First-principles data

## diamond cubic Si (Fd-3m), interstitial H next to interstitial O, charge 0, spin 1/2, about Cs symmetry, nucleus: Si with 1 O at 1.65 Å and 3 Si at 2.33 to 2.35 Å, 4.47 Å from the atom with the most spin
r2SCAN on HSE06 geometries results
remark: this charge is never the stable one; probably depends on the cell's size
∫(ρ↑ − ρ↓) dV over the atom's Voronoi cell: 0.010 electrons

## beta-SiC, point defect Si_i, 3C polytype, charge +1, spin 1/2, about Cs symmetry, nucleus: Si with 4 C at 1.85 to 1.97 Å and 1 Si at 2.48 Å, 2.48 Å from the atom with the most spin, mean of 2 alike
PBEsol on HSE06 geometries results
remark: this charge is never the stable one; the state is in doubt
∫(ρ↑ − ρ↓) dV over the atom's Voronoi cell: 0.035 electrons